First-principles data

A neutral B-site vacancy (VB) in W$_{3}$B$_{2}$ (P4/mbm) (30-atom cell) was studied in MS0, where its average DOS within approximately ±0.4 eV of the Fermi level equals 0.430 states/eV per atom.
Within HSE, P replacing Sn (PSn) (site 5 of 6) in Sn$_{3}$GeSi$_{2}$ (P3m1) (1 in 18) is found to have a computed occupied-unoccupied gap of 0.000 eV.
Within GGA-PBEsol, Zn4In2AsPN8 (Pm) is found to have an electron effective mass of 0.19 m0.
Within GLLB-SC, SiGe(0001) surface (P$\bar{6}$m2) (12.9 Å film, hydrogen-capped) is found to have a computed E$_{g}$ of 1.17 eV. Measurements on Si0.5Ge0.5 (alloy, amorphous) find an optical gap of 1.43 eV (film, hydrogenated a-Si,Ge:H, about 50 at.% Ge, magnetron sputtered, Tauc plot).
Within r²SCAN, a neutral Ca-on-Ba antisite defect (CaBa) (site 1 of 5) in Ba$_{5}$Ca (Amm2) (36-atom cell) is found to have an average DOS within approximately ±0.4 eV of the Fermi level of 1.625 states/eV per atom.
Within GGA-PBEsol, the (100) surface of SrIr2Ge2 (I4/mmm) (8.4 Å film) is found to have a surface formation energy of 1.50 J m-2.
Hg replacing Au (HgAu) in AuCu$_{3}$Al$_{2}$ (C2/c) (1 in 8) was studied in GAM, where its average DOS within approximately ±0.4 eV of the Fermi level equals 0.238 states/eV per atom.
TiTa$_{2}$Nb$_{3}$Ge$_{3}$ (R3) was studied in r²SCAN, where its ΔE$_{f}$ equals -0.03 eV per atom.